r2SCAN gives SnO2 (P42/mnm) with Mo on 3.12% of the Sn sites (8.6×10²⁰ cm⁻³) (periodic array of neutral dopants, at the undoped r2SCAN lattice, no spin-orbit coupling) (remark: not checked against measurements; dopant states pin the Fermi level, so the carrier count is an estimate) a mean energy of the second-lowest minority-spin Mo d level in the conduction band (above the valence band edge) of 4.27 eV, a bottom of the second-lowest minority-spin Mo d level in the conduction band (above the valence band edge) of 4.20 eV, a top of the second-lowest minority-spin Mo d level in the conduction band (above the valence band edge) of 4.36 eV, a filling of the second-lowest minority-spin Mo d level in the conduction band of 0.0 % and a share on Mo of the second-lowest minority-spin Mo d level in the conduction band of 65 %.